First-principles data

crystal & space group & case & method & remark & result \\
\hline
reaction Cu(acac)2* + H* → Cu(acac)* + Hacac* on Al-terminated θ-CuAl2(001) precovered with 16.4 H per nm² & - & 1.83 nm² cell, Hacac: acetylacetone (enol), acac: acetylacetonate & optB88-vdW//rev-vdW-DF2 & the same calculation in rev-vdW-DF2 missed its lab check on clean surfaces' barriers; the surface itself rearranges; the layer rearranges into a higher form than its reference, and a lower one may exist; may include a further rebuilding of the surface; the clean surface was searched harder than the layer; only an estimate, as no saddle converged; it binds differently on the clean surface; the clean surface's cell may differ in width; further bonds break past the saddle & transition-state destabilization relative to the clean surface, both energies referenced to the gas (positive = less stable) 0.08 eV \\
Ta & Im-3m & B trapped at a vacancy, B next to 9 Ta & r2SCAN & - & ħω_min of the three B normal modes (frozen host) 20 meV; second-lowest of the three local vibrational mode energies of B (host atoms fixed) 33 meV; highest of the three localised-mode energies of boron (frozen host) 33 meV \\
interfacial Ge in the Rh(111)/Si$_{3}$N$_{4}$(0001) coincidence interface (beta polymorph of Si$_{3}$N$_{4}$) & - & one solute per 1.56 nm² of interface, lattice-matched at 25:3 surface cells with a 30° twist, mismatch strain of 2% and 2% taken up by Si$_{3}$N$_{4}$ & RPBE & not checked against measurements; an idealized interface, with no sites tried inside the Si3N4 & E$_{seg}$,min (from a bulk Rh substitutional site, negative if bound) -0.84 eV \\
single Pt atom adsorbed on Ru(10$\bar{1}$0) & - & - & r²SCAN+rVV10 & this method missed its lab check on barriers; the slab's magnetism may be an artefact & activation energy for adatom hopping along the easiest direction 0.451 eV; surface migration energy by the hopping mechanism, second easiest direction 1.264 eV; E$_{a}$ (exchange mechanism, adatom with surface atom) 1.910 eV \\
H–Ge(100)(2×1) with one Ge–H bond per dimer atom & - & N atom (in C6H14N; bonded to 2 C, and to Ge of the surface) of the adsorbed product of the step Ge-H* + SiH3(NiPr2) → Ge-NiPr2* + SiH4, at a coverage of 0.78/nm² & r²SCAN ΔSCF on r²SCAN+rVV10 geometries & the product may have lower forms & BE(N 1s) relative to E$_{vac}$ of the surface prior to adsorption (single-line experimental calibration) 402.05 eV \\
amorphous SiO$_{2}$ after drying (1.4 free OH/nm², with strained, exposed Si) & - & band of the symmetric Si-C stretch of CH3 bonded to Si (mixed with the motion of the slab's own bonds; symmetric Si-O stretch of O bonded to two Si; one mode per cell) at the reacting site after the step O-H* + SiMe3(NMe2) → O-SiMe3* + HNMe2, cell covering 1.5 square nanometres & r²SCAN+rVV10 & one small patch, and a learned potential made the glass; the product may have lower forms; less sure, as it couples to atoms that were held & contribution of the assigned motion to the band 49 % \\
Pca2_1 ZrO$_{2}$:(Y,Gd) with 3.12% Y and 3.12% Gd on the cation sublattice and 1.56% charge-compensating V_O on the O sublattice & - & zero stress, single Zr$_{30}$YGdO$_{63}$ SQS, single domain, axis 1 ∥ long axis, axis 3 ∥ P (fluorite reference) & r²SCAN+rVV10 & not checked against measurements & elastic stiffness C$_{44}$ 82 GPa; elastic stiffness C$_{55}$ 77 GPa; elastic stiffness C$_{66}$ 111 GPa \\
SiF$_{3}$(Ge(SiH$_{3}$)$_{3}$) + H$_{2}$O → SiF$_{3}$(OH) + GeH(SiH$_{3}$)$_{3}$ (in water) & - & pure water as a continuum only, non-dissociated solutes at 1 mol/L & PBE0-D3(BJ)/SMD//B3LYP-D4 & checked against only a few measurements & change in Gibbs energy on reaction at 25 °C -80.1 kJ mol⁻¹ \\
(0001) face of β-Si$_{3}$N$_{4}$ bearing 6.0 OH and 6.0 NH per 100 Å² & - & reaction O-H* + WF6 → O-WF5* + HF (first ligand exchange), calculated in a cell of 1.50 square nanometers & transition-state theory on HSE06-D3(BJ)//r²SCAN+rVV10 with a ωB97M-V cluster correction & r2SCAN+rVV10 missed its lab check on barriers; a lower path may exist; other bonds change too & log10 of the rate constant (s⁻¹) for reaction from the adsorbed state at 100 °C -2.6; log10 of the rate constant (s⁻¹) for reaction from the adsorbed state at 200 °C 0.7; log10 of the rate constant (s⁻¹) for reaction from the adsorbed state at 300 °C 2.9; log10 of the rate constant (s⁻¹) for reaction from the adsorbed state at 400 °C 4.4 \\
clean RuAl(110) surface & - & surface Al atom (bonded to 6 Ru and 3 Al, and to 2 C of the adsorbate; 0.2 Å below the adsorbate-free surface's top heavy atom) beside intact adsorbed RuCp2, at a coverage of 1.00/nm² & PBEsol ΔSCF on r²SCAN+rVV10 geometries & its lab check passed, but had no case like this; partly dissociated, with a bond stretched by over 18%; its calibration, in a metal, may not carry over; at best metastable, as a reacted form is lower & Al 2p3/2 core-level binding energy (CLBE, Fermi-level reference, aligned to one measured peak) 72.03 eV \\
BN & F-43m & V on B's site at the perfect screw dislocation, Burgers vector 1/2⟨110⟩, line along ⟨110⟩, lowest core structure found, one defect per 10.2 Å of line & HSE06 on r²SCAN geometries & the same calculation in r2SCAN missed its lab check in Si & segregation energy to the dislocation for charge state 0, sign chosen so that positive means attraction 2.04 eV; segregation energy to the dislocation for charge state +1, sign chosen so that positive means attraction 2.22 eV; segregation energy to the dislocation for charge state -1, sign chosen so that positive means attraction 3.34 eV \\
hydroxylated rutile SnO2(110), with 4.7 terminal OH and 4.7 bridging OH per nm² & - & etch step *Sn + *OH + HCl(g) + H2O(g) → *Sn-Cl + H2O(g) + H2O(g) (HCl turning OH into H2O, with H2O as the proton's relay), computational cell spanning 1.29 nm² in the surface plane & r²SCAN+rVV10 & sensitive to the slab's thickness & calculated electronic gap of the starting thin slab model, counting surface states 2.29 eV; calculated gap between the highest occupied and lowest unoccupied levels of the thin slab, surface states included, after the step and loss of any gaseous product 2.21 eV \\